Computed values

ZrSnSe4 (P2/m, No. 10) was studied in HISS (remark: doubtful: it includes the strain energy of another functional's geometry), where its energy of mixing from SnSe2 and ZrSe2 in the R-3m structure equals 57.22 meV/atom.